Calculated properties

- bare Pt(111), one impact of a neutral 4 eV Xe atom, incident at 45° from the normal, on a line that passes 1.17 Å from Pt at the top and 1.94 Å from Pt at the top, slab at 0 K, depths below the host's highest atom, negative above it: r2SCAN molecular dynamics (remark: one trajectory, not a mean) increase in potential energy at t = 149.3 fs 1.82 eV, increase in potential energy at t = 179.3 fs 1.25 eV, increase in potential energy at t = 215.3 fs 1.14 eV, increase in potential energy at t = 251.3 fs 1.05 eV, increase in potential energy at t = 323.3 fs 0.73 eV, increase in potential energy at t = 359.3 fs 0.57 eV
- Si(111), with one H on each top Si atom, then modified (added HF: 0.9 per nm²), recoil ejection of SiF from the surface, kick along the outward normal to the group SiF as a whole, which has 3 Si-Si bonds to the surface and whose Si lies 1.63 Å below the highest atom, 1.15 nm² cell at 0 K, one trajectory after a recoil of 9.024 eV: r2SCAN molecular dynamics increase in potential energy at t = 8.76 fs 0.78 eV, increase in potential energy at t = 17.76 fs 2.42 eV, increase in potential energy at t = 29.76 fs 4.69 eV, increase in potential energy at t = 43.26 fs 6.03 eV, increase in potential energy at t = 62.76 fs 7.10 eV, increase in potential energy at t = 88.26 fs 7.70 eV
- bare W(100) slab, one impact of a neutral 8 eV He atom, θ = 0° from the surface normal, impact parameters b1 = 1.45 Å and b2 = 1.70 Å (both top-layer W), T_slab = 0 K, depth = 0 at the topmost host atom, negative above: r2SCAN molecular dynamics (remark: one trajectory, not a mean) increase in potential energy at t = 24.2 fs 6.27 eV, increase in potential energy at t = 27.6 fs 4.44 eV, increase in potential energy at t = 36.5 fs 1.83 eV, increase in potential energy at t = 43.8 fs 0.43 eV, increase in potential energy at t = 47.3 fs 0.35 eV, increase in potential energy at t = 54.3 fs 0.36 eV
- bare m-HfO2(-111) surface, one impact of a neutral 5 eV F atom, normal incidence, impact parameters 0.80 Å to O (1.2 Å deep) and 1.59 Å to Hf (1.2 Å deep), slab at 0 K, depth measured from the topmost host atom, positive inward: r2SCAN molecular dynamics (remark: the total energy wasn't well conserved; one trajectory, not a mean) increase in potential energy at t = 59.1 fs 0.77 eV, increase in potential energy at t = 87.6 fs 2.54 eV, increase in potential energy at t = 114.6 fs 2.24 eV, increase in potential energy at t = 144.6 fs 1.05 eV, increase in potential energy at t = 210.6 fs 0.70 eV, increase in potential energy at t = 252.3 fs -0.26 eV
- amorphous SiO2 with 2.1 OSiMe3 and 2.1 OH per nm², recoil ejection of CH3 from the surface, 1.45 nm² cell, 0 K, one simulation of a 4.962 eV kick along the outward normal to the whole CH3 unit, which is anchored by 1 C-Si bond and whose C sits 0.92 Å below the top atom: r2SCAN molecular dynamics (remark: a learned potential made the glass) increase in potential energy at t = 6.7 fs 0.93 eV, increase in potential energy at t = 14.48 fs 2.13 eV, increase in potential energy at t = 25.83 fs 3.20 eV, increase in potential energy at t = 40.74 fs 3.80 eV, increase in potential energy at t = 63.24 fs 4.02 eV
- bare Cu(110) slab, recoil ejection of Cu from the surface, outward impulse perpendicular to the surface on the uppermost Cu atom with 7 Cu–Cu bonds to the slab, recoil energy 4.723 eV, 0 K cell of area 0.72 nm², single simulation: r2SCAN molecular dynamics increase in potential energy at t = 154.33 fs 4.23 eV